Computed values

Ge2Pb3RuY3 (P-62m); DFT (r2SCAN); heat of formation -0.5 eV atom⁻¹
B2Pt3Yb (P6/mmm); DFT (r2SCAN) (remark: doubtful: two programs disagree under PBEsol); ⟨d_NN⟩ 2.404 Å; c lattice constant 3.276 Å; Pt-site bond length averaged over the 4 nearest neighbours 2.261 Å
HfSnPt2S8 (P2/m); vdW-DF3-opt1; heat of formation -0.8 eV atom⁻¹
Hf2InO6Rb (P4/mmm); MACE-MPA-0 (machine-learned potential); softest optical mode frequency at q = 0 (negative if unstable) -51.43 cm-1
PdSiZr (Pnma), under an applied pressure of 2 GPa; DFT-PBEsol; V/N 16 Å3/atom
Ti3AlN (Pm-3m), +3% biaxial strain in the (111) plane; PET-OMAD-S (machine-learned potential); V/N 14 Å3/atom
Ba2O3Zn (Immm), uniaxially strained by +2% along [100]; DSH; calculated E_gap 3.2 eV
Br2I4NbRb2 (C2/m), uniaxially strained by +0.5% along [100]; DFT (r2SCAN); V/N 39 Å3/atom
BrClGe (C2/m), under an applied pressure of 6 GPa; rev-vdW-DF2; hole effective mass m_h* harmonically averaged over directions 0.608 m_e
B3InN2P2, 2D sheet; hybrid DFT (HSE06); calculated minimum direct band gap 2.550 eV; average in-plane Young's modulus of the sheet 128.4 N/m
RuCo4NiGa2 (R-3m), on the lattice of RuCo4NiAl2; DFT (r2SCAN); ⟨d_NN⟩ 2.442 Å; Ga-site bond length averaged over the 14 nearest neighbours 2.647 Å
ZnSiSbAs (I212121); PET-MAD-S 1.6 (machine-learned potential); heat of formation -0.1 eV atom⁻¹
BaCuLuS2Te (Cmcm); DFT-PBEsol; V/N 26 Å3/atom
Co7Pb (I4/mmm); DFT-PBEsol; incompressibility 183 GPa
Au2Pd6Re (C2/m); MACE-MPA-0 (machine-learned potential); heat of formation 0.1 eV atom⁻¹
Au6NbNi (P4/mmm); PET-OMat-S (machine-learned potential); V/N 17 Å3/atom
Ni8AuCoSn2 (P3m1); TM (remark: doubtful: it includes the strain energy of another functional's geometry); heat of formation -0.1 eV atom⁻¹
wurtzite zinc selenide, uniaxially strained by -3% along [11-20]; DFT (r2SCAN); hole effective mass m_h* harmonically averaged over directions 0.338 m_e; energy difference ΔE with respect to the unstrained lattice 5.443 meV/atom; uniaxial tensile stress (negative in compression) -2.580 GPa [experimental value: unstrained ZnSe (zincblende, F-43m): hole mass = 0.6 m_e]
Mn2NbTe4 (C2/m); hybrid DFT (HSE06); net magnetic moment μ 1.3 μB per atom
BaCoP2V (I-4m2), lattice fixed to that of SrVCoP2; DFT-PBEsol; calculated E_gap 0.0 eV
Al4CaMg (F-43m); hybrid DFT (HSE06); V/N 20 Å3/atom
Bi2Sb2Te3 (R-3m); optB88-vdW (remark: doubtful: it includes the strain energy of another functional's geometry); heat of formation -0.1 eV atom⁻¹
Hg2Pb3S5 (I4/mmm); r2SCAN+rVV10; V/N 24 Å3/atom
Ag2HfRh4Si (P4/mmm); hybrid DFT (HSE06); heat of formation -0.5 eV atom⁻¹